Q: What does optB88-vdW//rev-vdW-DF2 give for CH3CH on Rh(100) (remark: the same calculation in rev-vdW-DF2 missed its lab check)?
A: The ΔEf [CH4(g)/H2(g) reference] is 1.12 eV.

Q: What does DD-PBE0 give for interstitial O in amorphous Ga-Zn oxide (Ga:Zn = 1:1) (at a site where it rests at charge 0 as a peroxide ion, with O bonded to Zn at 1.96 Å, Zn at 2.07 Å, and O bonded to Zn at 2.03 Å, Zn at 2.16 Å, Zn at 2.19 Å, Zn at 2.42 Å, Fermi level at the conduction band minimum, against ½O2) (remark: a learned potential made the glass; not checked against measurements, and a related check on crystals missed; a single hole may be bound too weakly; one site in one model; may include the glass's own relaxation; a lower form of another sort isn't counted)?
A: The defect formation energy, q = -1 is -0.67 eV.

Q: What does r²SCAN+rVV10//rev-vdW-DF2 give for CH2C(C)C(C)CH2 adsorbed on Al/Ru-terminated RuAl(110) (remark: the same calculation in rev-vdW-DF2 missed its lab check; the slab's lower magnetic state isn't used)?
A: The ΔEf [CH4(g)/H2(g) reference] is 7.03 eV.

Q: What does DFT-HSE06 give for an O vacancy in amorphous In-Ga-Zn oxide (In:Ga:Zn = 5:1:3) (mean over 4 sites with 3 In + 1 Zn around the O site, Fermi level at the conduction band minimum, against ½O2) (remark: a learned potential made the glass; not checked against measurements)?
A: The defect formation energy, q = +2 is 2.53 eV.

Q: What does r²SCAN+rVV10//rev-vdW-DF2 give for CHCHCHCHCH adsorbed on Ir(100) (remark: the same calculation in rev-vdW-DF2 missed its lab check; some starts fell apart, so it may be short-lived)?
A: The ΔEf [CH4(g)/H2(g) reference] is 3.55 eV.

Task: estimate the RPBE//rev-vdW-DF2 result for PF2 adsorbed on Mo/Si-terminated tetragonal MoSi2(110) (remark: the same calculation in rev-vdW-DF2 missed its lab check; some starts fell apart, so it may be short-lived).
Answer: energy of formation from HF(g), PH3(g) and H2(g) -1.06 eV

Q: What does DFT-r2SCAN give for interstitial O near the interface of amorphous HfO2 on amorphous In3GaZn2O8 (1.0 Å into the amorphous HfO2 from interface 1, bonded to 2 Hf + 1 O + 1 Zn at charge +2, bonded to 1 Hf + 1 In + 1 Zn at charge -2, Fermi level at the VBM of amorphous In3GaZn2O8, against O2 molecules) (remark: one site in one model; includes a wider rearrangement of the stack; the defect moves or rebonds away from this site; not converged with the cell's size; not checked against measurements)?
A: The formation energy (q = +2) is 1.03 eV.

Q: What does HISS give for interstitial O in amorphous In2O3 (at a site where it rests at charge 0 as a peroxide ion, with O bonded to In at 2.12 Å, In at 2.20 Å, and O bonded to In at 2.17 Å, In at 2.21 Å, Fermi level at the conduction band minimum, against ½O2) (remark: a learned potential made the glass; not checked against measurements, and a related check on crystals missed; one site in one model; includes a lasting rearrangement of the glass)?
A: The defect formation energy, q = -2 is -0.89 eV.